## Sr2NbO4 (space group I4/mmm)
PBEsol results
modulus of rigidity: 65 GPa
modulus of elasticity: 170 GPa

## Zn<sub>2</sub>NI (space group Pbca), temperature: 300
Boltzmann equation in PET-MAD, on a structure that the potential relaxed and DFT didn't results
off-diagonal fraction κ<sub>OD</sub>/κ<sub>L</sub> at room temperature (phonon Boltzmann transport, MLFF): 33.33 %
four-phonon scattering fraction for heat-carrying phonons at room temperature (BTE, MLIP): 18.1 %
mean free path above which phonons carry half of the heat at room temperature (Boltzmann transport, machine-learned potential): 6.8 nm
a-axis lattice thermal conductivity at room temperature (BTE, machine-learned potential): 1.47 W/(m K)
lattice thermal conductivity along the b axis at room temperature from the Boltzmann transport equation with a machine-learning potential: 1.22 W/(m K)
c-axis lattice thermal conductivity at room temperature from the Boltzmann transport equation with a machine-learned potential: 1.18 W/(m K)

## aluminium antimonide (space group P6<sub>3</sub>mc), temperature: 300
r2SCAN+rVV10 results
r2SCAN-BTE phonon thermal conductivity at room temperature, maximised over all directions: 46.47 W/(m K)
Tr(κ<sub>L</sub>)/3 of the isotopically pure material at room temperature (BTE, r2SCAN functional): 46.00 W/(m K)
proportion of heat-carrying phonon scattering due to four-phonon interactions in an r2SCAN BTE calculation at room temperature: 20.8 %
phonon mean-free-path at a normalised accumulated thermal conductivity of 0.5 at room temperature (Peierls–Boltzmann equation, r²SCAN): 331.7 nm
κ<sub>ph</sub>,a (300 K, r2SCAN BTE): 46.47 W/(m K)
b-axis κ<sub>l</sub> at room temperature obtained by solving the BTE with the r²SCAN functional: 46.47 W/(m K)
experiment: AlSb (F-43m): thermal conductivity 60 W/(m K) (298 K, undoped)

## KLu2CuO4 (space group P-3m1)
r2SCAN results
ρ<sub>calc</sub>: 7.23 g cm⁻³
signed distance to the hull of all other phases (positive above): 28 meV/atom
E<sub>coh</sub> per atom: 5.89 eV atom⁻¹